First-principles data

[HSE06] monoclinic HfO2 (P2_1/c), C–S defect pair (C_O–S_O), in its lowest form at each charge (remark: the supercell may bias an open shell's anisotropy; its two charges lie on unlike sites or axes; not checked against measurements): (+1/0) charge transition level above the VBM at -1.5% hydrostatic volume change = 3.065 eV, (+1/0) charge transition level above the VBM at +1.5% hydrostatic volume change = 3.048 eV, thermodynamic transition level ε(+1/0) relative to the valence band maximum under -2% biaxial strain in the (001) plane = 3.071 eV, thermodynamic transition level ε(+1/0) relative to the valence band maximum under +2% biaxial strain in the (001) plane = 3.092 eV, (+1/0) charge transition level above the VBM at -1% strain under uniaxial stress along [100] = 3.025 eV, (+1/0) charge transition level above the VBM at +1% strain under uniaxial stress along [100] = 3.084 eV